{"formula": "hexagonal TaFeB", "sg": "P-62m", "xc": "r²SCAN", "K0 [GPa]": 263}
{"formula": "GaSiP", "sg": "Imm2", "xc": "r2SCAN+rVV10", "largest eigenvalue of κ_lat (r2SCAN, phonon BTE, T = 300 K) [W m⁻¹ K⁻¹]": 54.12}
{"formula": "CdAlSbS", "sg": "Pmn21", "xc": "the Wannier-Mott model (on r2SCAN's masses and permittivity)", "remark": "by the Wannier-Mott model", "calculated Eb of the optical-gap exciton [eV]": 0.02}
{"formula": "trigonal TlAs3O8", "sg": "P-3", "xc": "HSEsol, of the electrons alone, at long wavelengths", "n": 1.788, "refractive index anisotropy (Δn)": 0.017}